{"formula": "Sr2TiNbO6", "sg": "P4/mmm", "case": "(001) biaxial strain, ε = +1.5%", "xc": "DFT-PBE", "volume [Å³/atom]": 13.1}